r²SCAN predicts that an unsupported Ø 0.48 nm nanowire with [110] axial orientation, made of Cu (Fm-3m, No. 225) (4 atoms per repeat) (remark: not checked against measurements) has an excess energy over the bulk crystal (0 K) of 1.085 eV/atom and an excess energy per nominal surface area (0 K) of 1.83 J/m². RPBE on rescaled PBEsol geometries gives a freestanding (0001) thin film (t = 0.4 nm) of Co (P6_3/mmc, No. 194) (2 atomic layers) (remark: not checked against measurements) an excess energy over the bulk crystal (0 K) of 0.627 eV/atom and an excess energy per nominal surface area (0 K) of 1.84 J/m². RPBE on rescaled r²SCAN geometries predicts that a freestanding (100) thin film (t = 1.95 nm) of IrAl (Pm-3m, No. 221) (13 atomic layers, both faces Al-terminated) (remark: not checked against measurements; the relaxation wasn't fully converged) has an excess energy over the bulk crystal (0 K, surplus atoms referred to Al metal) of 0.132 eV/atom and an excess energy per nominal surface area (0 K, surplus atoms referred to Al metal) of 1.49 J/m². PBEsol on rescaled r²SCAN geometries predicts that an unsupported Ø 2.12 nm nanowire with [2-1-10] axial orientation, made of Os (P6_3/mmc, No. 194) (69 atoms per repeat) (remark: not checked against measurements) has an excess energy over the bulk crystal (0 K) of 0.641 eV/atom and an excess energy per nominal surface area (0 K) of 3.91 J/m². r²SCAN on rescaled PBEsol geometries gives a freestanding (111) thin film (t = 0.23 nm) of Pt (Fm-3m, No. 225) (1 atomic layer) (remark: not checked against measurements) an excess energy over the bulk crystal (0 K) of 1.353 eV/atom and an excess energy per nominal surface area (0 K) of 1.61 J/m². r²SCAN predicts that an unsupported Ø 0.98 nm nanowire with [111] axial orientation, made of Ta (Im-3m, No. 229) (12 atoms per repeat) (remark: not checked against measurements; magnetic here, unlike the bulk, perhaps spuriously) has an excess energy over the bulk crystal (0 K) of 1.257 eV/atom and an excess energy per nominal surface area (0 K) of 2.73 J/m². PBEsol on rescaled r²SCAN geometries predicts that a freestanding (110) thin film (t = 1.13 nm) of CoSi2 (Fm-3m, No. 225) (6 atomic layers) (remark: not checked against measurements) has an excess energy over the bulk crystal (0 K) of 0.273 eV/atom and an excess energy per nominal surface area (0 K) of 1.97 J/m². r²SCAN predicts that a freestanding (111) thin film (t = 4.95 nm) of Al3Sc (Pm-3m, No. 221) (21 atomic layers) (remark: not checked against measurements) has an excess energy over the bulk crystal (0 K) of 0.058 eV/atom and an excess energy per nominal surface area (0 K) of 1.35 J/m². RPBE on rescaled r²SCAN geometries gives a free-standing 0.63 nm diameter [110] nanowire of Nb (Im-3m) (8 atoms per repeat) (remark: not checked against measurements) an excess energy over the bulk crystal (0 K) of 1.605 eV/atom and an excess energy per nominal surface area (0 K) of 2.19 J/m². PBEsol on rescaled r²SCAN geometries predicts that an unsupported Ø 0.8 nm nanowire with [100] axial orientation, made of Mo2N (I4_1/amd, No. 141) (18 atoms per repeat, as Mo12N6) (remark: not checked against measurements; partly reconstructed from the ideal cut) has an excess energy over the bulk crystal (0 K) of 0.895 eV/atom and an excess energy per nominal surface area (0 K) of 2.44 J/m². PBEsol on rescaled r²SCAN geometries predicts that a free-standing 0.47 nm diameter [010] nanowire of IrSi (Pnma) (4 atoms per repeat, as Ir2Si2) (remark: not checked against measurements) has an excess energy over the bulk crystal (0 K) of 1.824 eV/atom and an excess energy per nominal surface area (0 K) of 2.44 J/m². PBEsol on rescaled r²SCAN geometries predicts that a free-standing 0.77 nm diameter [100] nanowire of NiSi (Pnma) (20 atoms per repeat, as Ni10Si10) (remark: not checked against measurements; partly reconstructed from the ideal cut) has an excess energy over the bulk crystal (0 K) of 0.817 eV/atom and an excess energy per nominal surface area (0 K) of 2.13 J/m².